Computed values

[DFT (r2SCAN)] amorphous InGaZnO4 (cooled at 3 K/ps), O atom (bonded to 1 In, 2 Ga and 1 Zn; 2.57 Å from the defect) at an O vacancy holding one H (charge +1; as H on metal; the missing O was bonded to 3 In and 1 Zn; nearest metals In at 2.1 Å, In at 2.1 Å, In at 2.5 Å, Zn at 2.7 Å and Ga at 3.1 Å) (remark: such values missed their lab check; a learned potential made the glass): C_Q(¹⁷O) = 2.03 MHz, ηQ = 0.55